Simulation summary

formula & space group & system & theory & remark & result \\
\hline
BaRh3Ga2 & P6/mmm & - & r2SCAN, for the best-conducting or the mean polarisation & above a zero of ε1 at 4.27 eV that is too damped to count & lowest plasmon energy for the most conductive or the average polarisation 11.81 eV \\
CaCd$_{2}$S$_{3}$ & Imm2, orthorhombic & - & perturbation theory (r2SCAN) & - & high-frequency dielectric constant used as input to AMSET 4.6 \\
NbMoB & Cmcm & - & anisotropic Eliashberg theory in r2SCAN & - & anisotropic Eliashberg Tc with the r2SCAN functional (incl. SOC correction, if any) 0.0 K \\
MgHgZn2S4 & I-4 & temperature: 300 & DFT-HSE06 & - & BTE-predicted c-direction phonon thermal conductivity κ$_{ph}$ at 300 K in HSE06 3.93 W m⁻¹ K⁻¹ \\
AgZn$_{2}$GaTe$_{4}$ & Cm, monoclinic & - & DFT-HSE06 & - & computed band gap E$_{g}$ 0.6 eV \\
CuInAl$_{4}$S$_{8}$ & F-43m, cubic & temperature: 300 & DFT-HSE06 & - & BTE-predicted c-direction phonon thermal conductivity κ$_{ph}$ at 300 K in HSE06 6.73 W m⁻¹ K⁻¹ \\
TiNb3C4 & R-3m & - & DFT-r2SCAN & - & compression modulus 299 GPa \\
Cu$_{3}$VTe$_{2}$S$_{2}$ & Cmm2, orthorhombic & - & r2SCAN+rVV10 & - & mass density 5.32 g/cc; energy relative to competing phases 18 meV atom⁻¹; cohesive energy per atom 4.05 eV per atom \\
Y$_{4}$C$_{5}$(100) slab & Pbam, orthorhombic & - & DFT-r2SCAN & - & surface formation energy 1.4 J/m^2 \\
Lu$_{2}$MoO$_{6}$ & C2/c, monoclinic & - & DFT-HSE06 & - & computed minimum direct band gap 3.46 eV; computed band-gap energy (incl. SOC) 3.44 eV; mass density 8.14 g/cc; energy relative to competing phases 19 meV atom⁻¹ \\
RaGe$_{6}$N$_{8}$ & Imm2, orthorhombic & - & DFT-r2SCAN & - & compression modulus 134 GPa \\
YZnSn & P6$_{3}$/mmc, hexagonal & - & r2SCAN+rVV10 & - & volume 23 Å³/atom \\
AgZn$_{2}$GaSe$_{2}$S$_{2}$ & Cm, monoclinic & - & r2SCAN+rVV10 & - & G 23 GPa; elastic modulus 63 GPa \\
stannite-type copper magnesium tin sulfide & - & - & r2SCAN+rVV10 & - & ΔH$_{f}$ -0.7 eV per atom \\
Zr$_{2}$InN(0001) slab & P6$_{3}$/mmc, hexagonal & - & DFT-r2SCAN & - & surface formation energy 1.9 J/m^2 \\
zircon erbium orthovanadate & - & temperature: 300 & Boltzmann equation in r2SCAN+U & - & average lattice thermal conductivity at 300 K from the Boltzmann transport equation with r2SCAN+U 7.82 W m⁻¹ K⁻¹; lattice thermal conductivity along the least conductive direction at 300 K (r2SCAN+U) 7.31 W m⁻¹ K⁻¹; r2SCAN+U anisotropy ratio (max/min) of the lattice thermal conductivity at 300 K 1.21; average frequency-normalised phonon broadening at 300 K at the r2SCAN+U level 2.1 %; κ$_{C}$/(κ$_{P}$ + κ$_{C}$) at T = 300 K (r2SCAN+U phonon BTE) 4.56 % \\